DFT results

| formula | symmetry | functional | remark | energy of mixing from SrUO4 and CaUO4 in the R-3m structure [meV/atom] |
|---|---|---|---|---|
| ordered Sr0.5Ca0.5UO4 | P2/m | HISS+SOC | doubtful: it includes the strain energy of another functional's geometry | 7.071 |